formula  space group  system  theory  remark  result
ZrMoNiSi3  Amm2  on the lattice of ZrHfNiSi3  MS-B86bl  -  density of states within about 0.2 eV of the Fermi level 0.494 states/eV per atom
Pt$_{2}$AuZn$_{3}$  P4/mmm  at 1.5 GPa  r2SCAN+D3(BJ)-ATM  -  density of states within about 0.2 eV of the Fermi level 0.246 states/eV per atom
Nb$_{2}$Pd$_{3}$  Immm  +3% uniaxial strain along [010], other dimensions held  DFT (PBEsol)  -  density of states within about 0.2 eV of the Fermi level 0.734 states/eV per atom; energy relative to the unstrained cell 13.15 meV/atom; uniaxial stress, positive in tension 8.742 GPa
CaRhGa3  I4mm  -  DFT (PBEsol)  -  density of states within about 0.2 eV of the Fermi level 0.502 states/eV per atom; shear modulus (Hill average) 24.25 GPa; Young's modulus (Hill average) 65.94 GPa; elastic constant C11 101.8 GPa; elastic constant C12 49.06 GPa; elastic constant C13 74.32 GPa
TiAg3  P63/mmc  -  DFT (PBEsol)  -  density of states within about 0.2 eV of the Fermi level 1.058 states/eV per atom; spin polarisation near the Fermi level 22.37 %; largest spin moment on one atom 0.666 μB
MoSe$_{2}$  R-3m  -  r2SCAN meta-GGA  -  density of states within about 0.2 eV of the Fermi level 0.325 states/eV per atom; mean Fermi velocity 3.654 10⁵ m/s
NiB  Cmcm  +4.5% shear strain between [100] and [010]  DFT-LDA  -  density of states within about 0.2 eV of the Fermi level 0.280 states/eV per atom; mean Fermi velocity 4.650 10⁵ m/s; energy relative to the unstrained cell 7.059 meV/atom; shear stress 6.574 GPa
Hf$_{7}$Ir  I4/mmm  -  DFT-LDA  -  density of states within about 0.2 eV of the Fermi level 1.271 states/eV per atom
Ti$_{3}$Nb  Cmcm  -  r2SCAN+D3(BJ)-ATM+SOC  -  density of states within about 0.2 eV of the Fermi level 1.087 states/eV per atom
CsCl-type SrCd  -  -  SCAN  -  density of states within about 0.2 eV of the Fermi level 0.692 states/eV per atom; mean Fermi velocity 6.287 10⁵ m/s
RuRh3  P-6m2  -  HSE06 hybrid DFT  -  density of states within about 0.2 eV of the Fermi level 1.071 states/eV per atom; mean Fermi velocity 4.900 10⁵ m/s
TiN  P-6m2  on the lattice of MoN  DFT (PBEsol)  -  density of states within about 0.2 eV of the Fermi level 0.623 states/eV per atom; mean Fermi velocity 2.789 10⁵ m/s; spin polarisation near the Fermi level 34.18 %; largest spin moment on one atom 0.454 μB
Ni2CuAl  I4/mmm  -  r2SCAN meta-GGA  -  density of states within about 0.2 eV of the Fermi level 0.307 states/eV per atom; mean Fermi velocity 7.070 10⁵ m/s; Drude plasma energy (mean over directions) 6.154 eV; Drude plasma energy (in the basal plane) 5.114 eV; Drude plasma energy (along c) 7.831 eV; resistivity times mean free path, ρλ (mean over directions) 9.791 10⁻¹⁶ Ω m²
InB3Sb2As2  Amm2  -  r2SCAN+D3(BJ)-ATM  -  density of states within about 0.2 eV of the Fermi level 0.172 states/eV per atom
CdHg2Mn2O5  R3m  on the lattice of CdHg2Zn2O5  HSE06 hybrid DFT  -  density of states within about 0.2 eV of the Fermi level 0.099 states/eV per atom; spin polarisation near the Fermi level 55.31 %; largest spin moment on one atom 4.104 μB
LaAu  Cmcm  -  HISS+SOC  -  density of states within about 0.2 eV of the Fermi level 0.532 states/eV per atom; mean Fermi velocity 4.810 10⁵ m/s
Sc3TaO  Pm-3m  -  DFT-LDA  -  density of states within about 0.2 eV of the Fermi level 1.130 states/eV per atom; shear modulus (Hill average) 63.94 GPa; Young's modulus (Hill average) 164.3 GPa; elastic constant C11 191.7 GPa; elastic constant C12 94.90 GPa; elastic constant C44 77.05 GPa
Ga$_{3}$NAs$_{2}$  P3m1  +2.4% biaxial strain in the (10-10) plane, other dimensions held  r2SCAN meta-GGA  -  density of states within about 0.2 eV of the Fermi level 0.086 states/eV per atom; energy relative to the unstrained cell 13.03 meV/atom; mean in-plane stress, positive in tension 4.355 GPa
La2AuO2  I4/mmm  -  DFT (PBEsol)  -  density of states within about 0.2 eV of the Fermi level 0.343 states/eV per atom; shear modulus (Hill average) 21.46 GPa; Young's modulus (Hill average) 58.50 GPa; elastic constant C11 133.0 GPa; elastic constant C12 51.74 GPa; elastic constant C13 43.42 GPa
LaCuAlSi$_{2}$  I4mm  on the lattice of LaPtAlSi2  LDA (VWN)  -  density of states within about 0.2 eV of the Fermi level 0.269 states/eV per atom
Sc$_{2}$PdCu$_{2}$  I4/mmm  -  DFT (PBEsol)  -  density of states within about 0.2 eV of the Fermi level 0.451 states/eV per atom
C49 TiSi$_{2}$  -  -  DFT-LDA  -  density of states within about 0.2 eV of the Fermi level 0.260 states/eV per atom
Ti2Ir  I4/mmm  -  r2SCAN meta-GGA  -  density of states within about 0.2 eV of the Fermi level 0.388 states/eV per atom; mean Fermi velocity 4.753 10⁵ m/s; Drude plasma energy (mean over directions) 4.002 eV; Drude plasma energy (in the basal plane) 4.349 eV; Drude plasma energy (along c) 3.196 eV; resistivity times mean free path, ρλ (mean over directions) 15.19 10⁻¹⁶ Ω m²
MgAu$_{2}$Ga  P4/mmm  -  DFT (PBEsol)  -  density of states within about 0.2 eV of the Fermi level 0.282 states/eV per atom; shear modulus (Hill average) 15.62 GPa; Young's modulus (Hill average) 44.66 GPa; elastic constant C11 151.8 GPa; elastic constant C12 67.48 GPa; elastic constant C13 96.85 GPa
Sc$_{2}$TeSe  P-6m2  -  PBEsol+SOC  -  density of states within about 0.2 eV of the Fermi level 0.735 states/eV per atom; mean Fermi velocity 2.795 10⁵ m/s
La6Al2O  Fm-3m  -  TM  -  density of states within about 0.2 eV of the Fermi level 0.965 states/eV per atom
BaPdBiO6  P312  -  HSE06 hybrid DFT  doubtful: the run may have ended in a false, metastable or unconverged electronic or spin state  density of states within about 0.2 eV of the Fermi level 0.627 states/eV per atom
Zr$_{3}$ScAu$_{4}$  I4mm  -  HISS+SOC  -  density of states within about 0.2 eV of the Fermi level 0.475 states/eV per atom
Ni$_{2}$GaAl  Fm-3m  -  WC  -  density of states within about 0.2 eV of the Fermi level 0.426 states/eV per atom; mean Fermi velocity 7.155 10⁵ m/s
Ca$_{2}$RuIrGaSi  Pmm2  -  rev-vdW-DF2  -  density of states within about 0.2 eV of the Fermi level 0.330 states/eV per atom
Ta2GaC MAX phase  P63/mmc  +1.2% uniaxial strain along [1-100]  WC  -  density of states within about 0.2 eV of the Fermi level 0.391 states/eV per atom
NbCdGa$_{2}$  P4/mmm  -  MS-PBEl  -  density of states within about 0.2 eV of the Fermi level 0.583 states/eV per atom; mean Fermi velocity 4.659 10⁵ m/s